Relaxed structures from a DFT study of the etch step *TiCl3 + HCl(g) → *TiCl3-Cl + H (on 1 Cl) (HCl splitting its H-Cl bond; once the site has reacted with 3 HCl) on bare anatase TiO2(001)

They can include metastable forms and reference structures, such as a clean host or a free molecule. Learned potentials proposed many of the starting structures, and made any amorphous part.

A slab (Cl3H3O72Ti36), relaxed in r2SCAN+rVV10 with the first 54 atoms held:
114
Lattice="11.3252 0 0 0 11.3252 0 0 0 27.5" pbc="T T F"
O 3.769 2.027 6
O 7.544 2.027 6
O 11.319 2.027 6
O 3.769 5.802 6
O 7.544 5.802 6
O 11.319 5.802 6
O 3.769 9.577 6
O 7.544 9.577 6
O 11.319 9.577 6
Ti 3.769 3.681 6.552
Ti 7.544 3.681 6.552
Ti 11.319 3.681 6.552
Ti 3.769 7.456 6.552
Ti 7.544 7.456 6.552
Ti 11.319 7.456 6.552
Ti 3.769 11.231 6.552
Ti 7.544 11.231 6.552
Ti 11.319 11.231 6.552
O 1.882 0.134 6.915
O 5.657 0.134 6.915
O 9.432 0.134 6.915
O 1.882 3.909 6.915
O 5.657 3.909 6.915
O 9.432 3.909 6.915
O 1.882 7.684 6.915
O 5.657 7.684 6.915
O 9.432 7.684 6.915
O 3.769 3.637 8.476
O 7.544 3.637 8.476
O 11.319 3.637 8.476
O 3.769 7.412 8.476
O 7.544 7.412 8.476
O 11.319 7.412 8.476
O 3.769 11.187 8.476
O 7.544 11.187 8.476
O 11.319 11.187 8.476
Ti 1.881 3.761 8.87
Ti 5.657 3.761 8.87
Ti 9.432 3.761 8.87
Ti 1.881 7.536 8.87
Ti 5.657 7.536 8.87
Ti 9.432 7.536 8.87
Ti 1.881 11.311 8.87
Ti 5.657 11.311 8.87
Ti 9.432 11.311 8.87
O 1.881 1.839 9.29
O 5.657 1.839 9.29
O 9.432 1.839 9.29
O 1.881 5.614 9.29
O 5.657 5.614 9.29
O 9.432 5.614 9.29
O 1.881 9.389 9.29
O 5.657 9.389 9.29
O 9.432 9.389 9.29
O 5.598 7.51 10.848
O 9.506 7.499 10.818
O 1.864 3.728 10.863
O 5.629 3.738 10.859
O 9.469 3.731 10.886
O 1.909 7.515 10.86
O 1.905 11.289 10.855
O 5.751 11.292 10.871
O 9.329 11.271 10.875
Ti 9.518 5.588 11.248
Ti 9.439 9.354 11.233
Ti 9.471 1.786 11.317
Ti 1.728 1.864 11.299
Ti 5.689 1.871 11.287
Ti 1.87 5.626 11.273
Ti 5.626 5.641 11.252
Ti 1.913 9.428 11.252
Ti 5.68 9.421 11.261
O 11.267 1.797 11.566
O 7.557 5.682 11.6
O 7.543 9.226 11.628
O 0.016 9.404 11.616
O 3.787 1.769 11.741
O 7.552 2.052 11.714
O 3.762 5.528 11.671
O 0.025 5.63 11.687
O 3.803 9.361 11.681
O 9.437 9.187 13.138
O 1.887 5.742 13.243
O 5.666 5.75 13.203
O 9.465 5.871 13.178
O 1.885 9.542 13.222
O 5.713 1.897 13.308
O 1.881 1.962 13.278
O 5.727 9.511 13.257
O 9.193 1.487 13.498
Ti 7.57 5.782 13.465
Ti 0.024 9.315 13.543
Ti 3.818 1.732 13.606
Ti 3.769 5.53 13.594
Ti 7.573 9.098 13.57
Ti 3.797 9.341 13.6
Ti 7.514 2.326 13.672
Ti 0.018 5.982 13.703
H 1.138 1.88 13.899
O 7.678 4.046 14.038
O 3.8 0.056 14.146
O 3.813 3.866 14.106
O 3.787 7.677 14.118
O 7.496 7.472 14.262
O 0.087 7.689 14.284
O 10.973 10.805 14.534
O 7.973 10.567 14.732
Ti 9.684 0.496 15.154
O 11.242 5.004 15.151
H 11.086 4.074 15.41
H 7.322 10.794 15.412
Cl 11.158 2.127 15.86
Cl 7.446 1.799 15.958
Cl 9.534 10.935 17.229

A slab (Cl4H4O72Ti36), relaxed in r2SCAN+rVV10 with the first 54 atoms held:
116
Lattice="11.3252 0 0 0 11.3252 0 0 0 27.5" pbc="T T F"
O 3.769 2.027 6
O 7.544 2.027 6
O 11.319 2.027 6
O 3.769 5.802 6
O 7.544 5.802 6
O 11.319 5.802 6
O 3.769 9.577 6
O 7.544 9.577 6
O 11.319 9.577 6
Ti 3.769 3.681 6.552
Ti 7.544 3.681 6.552
Ti 11.319 3.681 6.552
Ti 3.769 7.456 6.552
Ti 7.544 7.456 6.552
Ti 11.319 7.456 6.552
Ti 3.769 11.231 6.552
Ti 7.544 11.231 6.552
Ti 11.319 11.231 6.552
O 1.882 0.134 6.915
O 5.657 0.134 6.915
O 9.432 0.134 6.915
O 1.882 3.909 6.915
O 5.657 3.909 6.915
O 9.432 3.909 6.915
O 1.882 7.684 6.915
O 5.657 7.684 6.915
O 9.432 7.684 6.915
O 3.769 3.637 8.476
O 7.544 3.637 8.476
O 11.319 3.637 8.476
O 3.769 7.412 8.476
O 7.544 7.412 8.476
O 11.319 7.412 8.476
O 3.769 11.187 8.476
O 7.544 11.187 8.476
O 11.319 11.187 8.476
Ti 1.881 3.761 8.87
Ti 5.657 3.761 8.87
Ti 9.432 3.761 8.87
Ti 1.881 7.536 8.87
Ti 5.657 7.536 8.87
Ti 9.432 7.536 8.87
Ti 1.881 11.311 8.87
Ti 5.657 11.311 8.87
Ti 9.432 11.311 8.87
O 1.881 1.839 9.29
O 5.657 1.839 9.29
O 9.432 1.839 9.29
O 1.881 5.614 9.29
O 5.657 5.614 9.29
O 9.432 5.614 9.29
O 1.881 9.389 9.29
O 5.657 9.389 9.29
O 9.432 9.389 9.29
O 9.481 3.744 10.846
O 9.464 7.501 10.831
O 1.813 3.719 10.871
O 5.764 3.711 10.876
O 1.888 7.512 10.866
O 5.663 7.51 10.856
O 1.886 11.296 10.871
O 5.712 11.298 10.86
O 9.4 11.278 10.856
Ti 5.416 1.862 11.241
Ti 9.427 9.392 11.241
Ti 9.589 1.847 11.26
Ti 1.876 5.627 11.274
Ti 5.678 5.64 11.277
Ti 9.483 5.617 11.26
Ti 1.873 9.428 11.277
Ti 5.692 9.419 11.275
Ti 1.738 1.865 11.358
O 3.781 5.513 11.64
O 7.543 9.332 11.65
O 3.724 1.846 11.72
O 7.584 5.636 11.683
O 0.012 5.652 11.701
O 3.787 9.327 11.683
O 11.322 9.406 11.663
O 11.297 1.798 11.8
O 8.328 1.917 12.54
O 5.814 1.755 13.05
O 1.886 5.685 13.239
O 9.465 5.73 13.232
O 5.681 5.771 13.197
O 9.415 9.165 13.153
O 2.039 1.899 13.344
O 1.86 9.503 13.256
O 5.719 9.496 13.27
Ti 3.8 5.529 13.575
Ti 7.592 5.731 13.6
Ti 7.572 9.124 13.636
Ti 3.782 9.277 13.584
Ti 11.306 9.261 13.622
Ti 0.034 5.883 13.689
Ti 3.993 1.677 13.812
H 1.334 1.699 13.983
Ti 7.386 2.281 14.1
O 3.864 3.883 14.075
O 3.778 7.618 14.118
O 3.832 11.301 14.103
O 7.461 7.477 14.228
O 7.451 4.03 14.267
O 0.048 7.576 14.279
O 10.853 10.585 14.761
O 7.999 10.378 15.027
O 11.258 4.789 15.131
O 8.62 1.595 15.247
H 0.046 3.842 15.335
H 7.269 10.642 15.607
Ti 9.753 0.308 15.758
Cl 5.515 1.879 15.776
H 9.876 5.251 15.999
Cl 0.195 1.796 16.09
Cl 8.748 5.75 16.485
Cl 9.377 10.941 17.808

A slab (Cl4H4O72Ti36), relaxed in r2SCAN+rVV10 with the first 54 atoms held:
116
Lattice="11.3252 0 0 0 11.3252 0 0 0 27.5" pbc="T T F"
O 3.769 2.027 6
O 7.544 2.027 6
O 11.319 2.027 6
O 3.769 5.802 6
O 7.544 5.802 6
O 11.319 5.802 6
O 3.769 9.577 6
O 7.544 9.577 6
O 11.319 9.577 6
Ti 3.769 3.681 6.552
Ti 7.544 3.681 6.552
Ti 11.319 3.681 6.552
Ti 3.769 7.456 6.552
Ti 7.544 7.456 6.552
Ti 11.319 7.456 6.552
Ti 3.769 11.231 6.552
Ti 7.544 11.231 6.552
Ti 11.319 11.231 6.552
O 1.882 0.134 6.915
O 5.657 0.134 6.915
O 9.432 0.134 6.915
O 1.882 3.909 6.915
O 5.657 3.909 6.915
O 9.432 3.909 6.915
O 1.882 7.684 6.915
O 5.657 7.684 6.915
O 9.432 7.684 6.915
O 3.769 3.637 8.476
O 7.544 3.637 8.476
O 11.319 3.637 8.476
O 3.769 7.412 8.476
O 7.544 7.412 8.476
O 11.319 7.412 8.476
O 3.769 11.187 8.476
O 7.544 11.187 8.476
O 11.319 11.187 8.476
Ti 1.881 3.761 8.87
Ti 5.657 3.761 8.87
Ti 9.432 3.761 8.87
Ti 1.881 7.536 8.87
Ti 5.657 7.536 8.87
Ti 9.432 7.536 8.87
Ti 1.881 11.311 8.87
Ti 5.657 11.311 8.87
Ti 9.432 11.311 8.87
O 1.881 1.839 9.29
O 5.657 1.839 9.29
O 9.432 1.839 9.29
O 1.881 5.614 9.29
O 5.657 5.614 9.29
O 9.432 5.614 9.29
O 1.881 9.389 9.29
O 5.657 9.389 9.29
O 9.432 9.389 9.29
O 9.48 3.741 10.837
O 9.47 7.501 10.83
O 1.831 3.716 10.871
O 5.751 3.708 10.869
O 1.88 7.517 10.862
O 5.654 7.507 10.856
O 1.879 11.295 10.872
O 5.73 11.297 10.869
O 9.375 11.283 10.867
Ti 5.422 1.854 11.246
Ti 9.425 9.392 11.247
Ti 9.589 1.853 11.262
Ti 1.873 5.631 11.269
Ti 5.66 5.631 11.258
Ti 9.496 5.618 11.255
Ti 1.861 9.429 11.285
Ti 5.692 9.413 11.278
Ti 1.741 1.867 11.359
O 3.782 5.512 11.631
O 7.577 5.619 11.65
O 3.73 1.817 11.729
O 0.013 5.619 11.679
O 3.782 9.334 11.689
O 7.541 9.309 11.657
O 11.314 9.41 11.682
O 11.295 1.803 11.786
O 8.338 1.995 12.564
O 5.828 1.822 13.06
O 5.682 5.736 13.189
O 9.462 5.743 13.224
O 1.896 5.759 13.212
O 9.406 9.135 13.159
O 2.038 1.923 13.341
O 5.721 9.442 13.273
O 1.855 9.49 13.269
Ti 7.572 5.719 13.547
Ti 3.787 5.545 13.571
Ti 7.569 9.064 13.646
Ti 3.777 9.273 13.587
Ti 0.032 5.873 13.686
Ti 11.294 9.244 13.652
Ti 3.993 1.695 13.815
H 1.316 1.931 13.989
Ti 7.409 2.32 14.124
O 3.839 3.903 14.081
O 3.786 7.615 14.127
O 3.856 11.314 14.089
O 7.505 7.4 14.285
O 0.026 7.571 14.32
O 7.548 4.095 14.438
O 10.819 10.56 14.794
O 0.056 4.593 14.914
O 7.928 10.329 15
O 8.575 1.542 15.249
H 7.19 10.62 15.553
H 10.82 4.412 15.686
Ti 9.748 0.278 15.822
Cl 5.5 1.912 15.781
H 8.329 4.306 16.099
Cl 0.095 1.689 16.348
Cl 9.028 4.684 17.132
Cl 9.226 10.759 17.789

A slab (Cl4H4O72Ti36), relaxed in r2SCAN+rVV10 with the first 54 atoms held:
116
Lattice="11.3252 0 0 0 11.3252 0 0 0 27.5" pbc="T T F"
O 3.769 2.027 6
O 7.544 2.027 6
O 11.319 2.027 6
O 3.769 5.802 6
O 7.544 5.802 6
O 11.319 5.802 6
O 3.769 9.577 6
O 7.544 9.577 6
O 11.319 9.577 6
Ti 3.769 3.681 6.552
Ti 7.544 3.681 6.552
Ti 11.319 3.681 6.552
Ti 3.769 7.456 6.552
Ti 7.544 7.456 6.552
Ti 11.319 7.456 6.552
Ti 3.769 11.231 6.552
Ti 7.544 11.231 6.552
Ti 11.319 11.231 6.552
O 1.882 0.134 6.915
O 5.657 0.134 6.915
O 9.432 0.134 6.915
O 1.882 3.909 6.915
O 5.657 3.909 6.915
O 9.432 3.909 6.915
O 1.882 7.684 6.915
O 5.657 7.684 6.915
O 9.432 7.684 6.915
O 3.769 3.637 8.476
O 7.544 3.637 8.476
O 11.319 3.637 8.476
O 3.769 7.412 8.476
O 7.544 7.412 8.476
O 11.319 7.412 8.476
O 3.769 11.187 8.476
O 7.544 11.187 8.476
O 11.319 11.187 8.476
Ti 1.881 3.761 8.87
Ti 5.657 3.761 8.87
Ti 9.432 3.761 8.87
Ti 1.881 7.536 8.87
Ti 5.657 7.536 8.87
Ti 9.432 7.536 8.87
Ti 1.881 11.311 8.87
Ti 5.657 11.311 8.87
Ti 9.432 11.311 8.87
O 1.881 1.839 9.29
O 5.657 1.839 9.29
O 9.432 1.839 9.29
O 1.881 5.614 9.29
O 5.657 5.614 9.29
O 9.432 5.614 9.29
O 1.881 9.389 9.29
O 5.657 9.389 9.29
O 9.432 9.389 9.29
O 9.466 7.492 10.825
O 1.873 11.29 10.84
O 1.863 3.732 10.866
O 5.581 3.746 10.864
O 9.498 3.746 10.884
O 1.938 7.52 10.866
O 5.602 7.508 10.858
O 5.803 11.294 10.855
O 9.314 11.272 10.873
Ti 1.942 9.423 11.238
Ti 9.428 9.351 11.224
Ti 1.717 1.849 11.29
Ti 9.459 1.778 11.314
Ti 5.677 1.864 11.271
Ti 1.932 5.616 11.273
Ti 5.552 5.644 11.284
Ti 9.494 5.583 11.254
Ti 5.689 9.423 11.256
O 11.254 1.812 11.561
O 7.555 9.219 11.623
O 0.011 9.417 11.588
O 3.817 9.436 11.642
O 3.786 1.713 11.704
O 7.554 2.115 11.686
O 3.746 5.603 11.719
O 7.547 5.684 11.652
O 0.024 5.768 11.657
O 9.449 9.178 13.134
O 5.765 9.539 13.245
O 1.875 9.591 13.194
O 5.728 1.771 13.269
O 1.875 1.856 13.252
O 1.843 5.508 13.259
O 5.626 5.652 13.275
O 9.513 5.67 13.258
O 9.159 1.42 13.46
Ti 7.505 5.715 13.492
Ti 0.04 9.351 13.484
Ti 3.819 1.668 13.578
Ti 7.492 2.279 13.644
Ti 0.021 5.985 13.586
Ti 7.581 9.07 13.563
Ti 3.814 9.407 13.589
Ti 3.727 5.367 13.831
H 1.13 1.796 13.875
O 3.844 3.64 13.995
O 3.783 7.775 14.026
O 7.645 3.983 14.074
O 0.138 7.643 14.138
O 3.805 0.035 14.24
O 7.528 7.427 14.228
O 10.975 10.812 14.509
O 8.027 10.477 14.797
Ti 9.661 0.475 15.134
O 0.163 5.133 15.414
H 7.35 10.733 15.442
H 11.213 4.196 15.569
Cl 11.108 2.234 15.695
H 1.08 5.235 15.776
Cl 7.435 1.718 15.938
Cl 3.166 5.658 16.064
Cl 9.663 11.038 17.255

A slab (Cl4H4O72Ti36), relaxed in r2SCAN+rVV10 with the first 54 atoms held:
116
Lattice="11.3252 0 0 0 11.3252 0 0 0 27.5" pbc="T T F"
O 3.769 2.027 6
O 7.544 2.027 6
O 11.319 2.027 6
O 3.769 5.802 6
O 7.544 5.802 6
O 11.319 5.802 6
O 3.769 9.577 6
O 7.544 9.577 6
O 11.319 9.577 6
Ti 3.769 3.681 6.552
Ti 7.544 3.681 6.552
Ti 11.319 3.681 6.552
Ti 3.769 7.456 6.552
Ti 7.544 7.456 6.552
Ti 11.319 7.456 6.552
Ti 3.769 11.231 6.552
Ti 7.544 11.231 6.552
Ti 11.319 11.231 6.552
O 1.882 0.134 6.915
O 5.657 0.134 6.915
O 9.432 0.134 6.915
O 1.882 3.909 6.915
O 5.657 3.909 6.915
O 9.432 3.909 6.915
O 1.882 7.684 6.915
O 5.657 7.684 6.915
O 9.432 7.684 6.915
O 3.769 3.637 8.476
O 7.544 3.637 8.476
O 11.319 3.637 8.476
O 3.769 7.412 8.476
O 7.544 7.412 8.476
O 11.319 7.412 8.476
O 3.769 11.187 8.476
O 7.544 11.187 8.476
O 11.319 11.187 8.476
Ti 1.881 3.761 8.87
Ti 5.657 3.761 8.87
Ti 9.432 3.761 8.87
Ti 1.881 7.536 8.87
Ti 5.657 7.536 8.87
Ti 9.432 7.536 8.87
Ti 1.881 11.311 8.87
Ti 5.657 11.311 8.87
Ti 9.432 11.311 8.87
O 1.881 1.839 9.29
O 5.657 1.839 9.29
O 9.432 1.839 9.29
O 1.881 5.614 9.29
O 5.657 5.614 9.29
O 9.432 5.614 9.29
O 1.881 9.389 9.29
O 5.657 9.389 9.29
O 9.432 9.389 9.29
O 5.596 7.512 10.847
O 9.507 7.499 10.821
O 1.868 3.727 10.862
O 5.63 3.738 10.859
O 9.461 3.73 10.884
O 1.915 7.513 10.859
O 1.908 11.288 10.855
O 5.751 11.293 10.871
O 9.333 11.272 10.879
Ti 9.514 5.589 11.248
Ti 1.924 9.425 11.249
Ti 9.448 9.356 11.238
Ti 9.473 1.794 11.315
Ti 1.73 1.863 11.297
Ti 5.685 1.87 11.286
Ti 1.87 5.625 11.273
Ti 5.622 5.643 11.251
Ti 5.68 9.42 11.264
O 11.269 1.799 11.557
O 7.553 5.689 11.6
O 7.546 9.226 11.629
O 0.024 9.393 11.625
O 3.789 1.774 11.744
O 7.546 2.052 11.721
O 3.761 5.526 11.671
O 0.023 5.625 11.68
O 3.808 9.362 11.688
O 9.443 9.193 13.141
O 1.886 5.738 13.24
O 5.661 5.763 13.201
O 9.458 5.832 13.18
O 1.895 9.533 13.211
O 5.711 1.895 13.321
O 1.877 1.961 13.278
O 5.729 9.511 13.261
O 9.212 1.541 13.481
Ti 7.563 5.792 13.465
Ti 0.049 9.313 13.547
Ti 3.813 1.735 13.611
Ti 3.767 5.533 13.597
Ti 7.582 9.108 13.563
Ti 3.799 9.34 13.616
Ti 7.5 2.342 13.671
Ti 0.013 5.959 13.699
H 1.136 1.836 13.893
O 3.803 0.061 14.145
O 3.813 3.87 14.109
O 7.632 4.054 14.052
O 3.789 7.675 14.123
O 0.052 7.668 14.247
O 7.507 7.478 14.259
O 10.974 10.89 14.409
O 7.976 10.612 14.69
Ti 9.696 0.538 15.087
O 11.25 4.998 15.161
H 11.104 4.071 15.432
H 7.318 10.851 15.36
Cl 11.155 2.12 15.906
Cl 7.52 1.8 15.976
Cl 1.522 9.422 16.622
H 0.393 10.023 16.896
Cl 9.661 10.8 17.149
